| Crystal | Symmetry | Method | Electrons per atom (filled shells, In 5s) | Band centre from the valence band top (filled shells, In 5s) [eV] | Electrons per atom (filled shells, In 5p) | Electrons per atom (filled shells, Pa 6d) | Electrons per atom (filled shells, Pa 5f) | Band centre from the valence band top (filled shells, Pa 5f) [eV] |
|---|---|---|---|---|---|---|---|---|
| PaInNaBr6 | P-31c | r2SCAN+rVV10 | 1.9 | -3.20 | 0.8 | 2.2 | 1.8 | -1.24 |